Calculated properties

Task: estimate the DFT (r2SCAN) result for the Sr-Ni-Ga compound Sr3Ni3Ga4 (#160).
Answer: net magnetic moment 0.00 μB per atom

Task: estimate the r2SCAN+U result for SrNi2(PO4)2 (#2).
Answer: net magnetic moment 0.00 μB per atom

Q: What does DFT (r2SCAN) give for the Zr-Zn compound ZrZn11 (#141)?
A: The net magnetic moment is 0.00 μB per atom.

Q: What does DFT (PBEsol) give for Nb4SnC3 (P63/mmc)?
A: The net magnetic moment is 0.00 μB per atom.

Task: estimate the DFT (PBEsol) result for Heusler Au2ZrIn (Fm-3m).
Answer: net magnetic moment 0.00 μB per atom

Task: estimate the r2SCAN+rVV10 result for yttrium hafnium nitride (YHfN2) (#166).
Answer: net magnetic moment 0.00 μB per atom

Q: What does DFT (r2SCAN) give for the K-Au-Hg compound KAuHg3 (#63)?
A: The net magnetic moment is 0.00 μB per atom.

Task: estimate the r2SCAN+rVV10 result for strontium bismuth vanadium oxide (SrBiVO5) (#2).
Answer: net magnetic moment 0.00 μB per atom